First-principles data

ZrTiZnSi (space group F222) by PET-MAD-S 1.6 (machine-learned potential) => atomic volume 16.4 Å3/atom
Sc2CuGe2 (space group C2/m) by MACE-MPA-0 (machine-learned potential) => atomic volume 17.8 Å3/atom